Calculations on orthorhombic ordered In$_{0.875}$Al$_{0.125}$Sb (#38) with r2SCAN0 yield a computed smallest direct gap of 1.508 eV.

With hybrid DFT (HSE06), we obtain for Sc5GaInSb7 (R3m, no. 160) (in the InGaAl5Sb7 lattice) a computed smallest direct gap of 1.129 eV.

With hybrid DFT (HSE06), we obtain for BaCaGeS4 (P21/m) (-1% uniaxial strain along [100]) a computed smallest direct gap of 3.732 eV.

With HSE06+D3, we obtain for orthorhombic GeH$_3$Cl (#36) (biaxially strained by -2% in the (001) plane) a computed smallest direct gap of 6.248 eV, an energy relative to the unstrained cell of 0.573 meV/atom and a mean in-plane stress, positive in tension of -0.247 GPa.

With DFT (r2SCAN), we obtain for rhombohedral ordered Hg$_{0.5}$Cd$_{0.5}$Te (#160) (in the PbCdTe$_2$ lattice) a computed smallest direct gap of 0.407 eV.

Calculations on monoclinic ordered Rb$_{0.5}$Na$_{0.5}$Cu$_2$Cl$_2$I (#6) with DSH yield a computed smallest direct gap of 5.056 eV.

Calculations on rhombohedral Ga$_3$Al$_4$P$_6$As (#160) with evGW0@PBEsol yield a computed smallest direct gap of 2.531 eV.

With DFT (r2SCAN), we obtain for a sheet of WMoO6 (+0.8% biaxial strain in its plane) a computed smallest direct gap of 2.748 eV.

Calculations on Ba2SnOS3 (Immm) with DFT (PBEsol) yield a computed smallest direct gap of 0.754 eV.

With AM05, we obtain for triclinic BaSbH (#1) a computed smallest direct gap of 0.386 eV.

Experiment gives As2Se3 (phase not stated) at ambient pressure a smallest direct gap of 2.0 eV (single crystal, 300 K, optical absorption). Calculations on As2Se3 (C2/m) (at 1.5 GPa) with PBEsol+D3 yield a computed smallest direct gap of 0.535 eV.

Calculations on orthorhombic InBPAs (#31) with HSE06@PBE yield a computed smallest direct gap of 0.878 eV.

Calculations on tetragonal CO$_2$ (#136) with hybrid DFT (HSE06) yield a computed smallest direct gap of 8.959 eV.

With DFT (LDA), we obtain for orthorhombic ordered SnS$_{0.2}$Te$_{0.8}$ (#44) (remark: doubtful: the gap is so narrow that the bands may be crossed or inverted) a computed smallest direct gap of 0.134 eV.

Calculations on monoclinic HfWO$_5$ (#6) (biaxially strained by +1% in the (001) plane) with DFT (r2SCAN) yield a computed smallest direct gap of 1.984 eV.

With HSE06+D3(BJ), we obtain for monoclinic C$_{10}$H$_8$I$_2$N$_2$Pt (#15) (under 2 GPa pressure) a computed smallest direct gap of 2.401 eV.

With evGW0@r2SCAN, we obtain for monoclinic TaI$_3$Br (#12) a computed smallest direct gap of 1.729 eV.

With DFT (r2SCAN), we obtain for orthorhombic Mg$_2$AgH$_5$ (#63) a computed smallest direct gap of 1.344 eV.

Calculations on La2Sc3GaN6 (Pm) (on the lattice of Y2Sc3GaN6) with evGW@r2SCAN yield a computed smallest direct gap of 0.474 eV.

With optB86b-vdW, we obtain for triclinic C$_{18}$H$_4$Cl$_4$N$_4$S$_4$ (#2) (under 2 GPa pressure) a computed smallest direct gap of 1.221 eV.

With MS1, we obtain for rhombohedral PbZrO$_3$ (#148) ([0001] axis strained by +1.5%, remaining dimensions unchanged) a computed smallest direct gap of 3.840 eV.

With DD-RSH-CAM, we obtain for monoclinic FrAg$_2$CuTe$_2$ (#12) (in the FrAg$_2$CuSe$_2$ lattice) a computed smallest direct gap of 3.409 eV.

Calculations on monoclinic C$_6$H$_6$F$_8$O$_6$ (#15) (under 2 GPa pressure) with HSE06+D3(BJ) yield a computed smallest direct gap of 6.618 eV.

As measured, As2S3 (phase not stated) has a smallest direct gap of 2.8 eV (single crystal, absorption). With HSE06+D3, we obtain for triclinic As$_2$S$_3$ (#2) a computed smallest direct gap of 3.051 eV.

Calculations on rhombohedral AgZnSeH (#166) (in the NaZnSeH lattice) with hybrid DFT (HSE06) yield a computed smallest direct gap of 2.369 eV.

With PBEsol0, we obtain for monoclinic ordered Fr$_2$MgSe$_{1.5}$S$_{0.5}$ (#8) a computed smallest direct gap of 3.625 eV.

With DD-RSH-CAM, we obtain for tetragonal CaMgGe$_2$P$_4$ (#82) a computed smallest direct gap of 1.665 eV.

With DFT (PBEsol), we obtain for YAlTa2O8 (P2) a computed smallest direct gap of 3.853 eV.

With N12, we obtain for tetragonal Na$_2$AlH$_5$ (#123) a computed smallest direct gap of 2.343 eV.

Calculations on tetragonal MgB$_2$Se$_4$ (#87) (in the MgB$_2$S$_4$ lattice) with hybrid DFT (HSE06) yield a computed smallest direct gap of 2.054 eV.

With HSE06@PBE, we obtain for orthorhombic ordered W$_{0.75}$Mo$_{0.25}$O$_3$ (#25) (under 12 GPa pressure) a computed smallest direct gap of 2.046 eV.

With HSE03, we obtain for trigonal Ti$_3$Ru$_3$C$_4$ (#156) a computed smallest direct gap of 0.497 eV.